Computed values

CaO₂ (calcium peroxide) (No. 33), -3% (001) biaxial strain | DFT (r2SCAN) | strain energy per atom: 11.61 meV per atom | average in-plane stress (tensile positive): -5.017 GPa
CaC₂N₂Se₂ (No. 15), +3.6% uniaxial deformation along [010], cell otherwise fixed | r2SCAN+D3(BJ) | strain energy per atom: 4.569 meV per atom | axial stress under uniaxial loading (tensile positive): 2.108 GPa
ZnBaTe₂O₇ (No. 40), -1% (001) biaxial strain | DFT (PBEsol) | strain energy per atom: 1.727 meV per atom | average in-plane stress (tensile positive): -1.979 GPa
Zn₃MgHg₂S₆ (No. 8), +6.75% shear deformation between [001] and [010] | PET-OMat-S (machine-learned potential) | strain energy per atom: 6.913 meV per atom | σ_shear: 1.421 GPa
ScRbTe₂ (No. 166), -0.5% [1-100] uniaxial strain | DFT (r2SCAN) | strain energy per atom: 0.126 meV per atom | axial stress under uniaxial loading (tensile positive): -0.236 GPa
HgSb₂Se₂Cl₂ (No. 12), biaxially strained by +2.4% in the (001) plane, cell otherwise fixed | DFT (r2SCAN) | strain energy per atom: 4.705 meV per atom | average in-plane stress (tensile positive): 0.985 GPa
α-quartz germania, biaxially strained by +3% in the (0001) plane, cell otherwise fixed | PET-OMAD-S (machine-learned potential) | strain energy per atom: 5.493 meV per atom | average in-plane stress (tensile positive): 2.054 GPa
Cd3HgS2Se2 (R3m), +1% biaxial strain in the (10-10) plane | DFT (r2SCAN) | strain energy per atom: 1.242 meV per atom | average in-plane stress (tensile positive): 0.729 GPa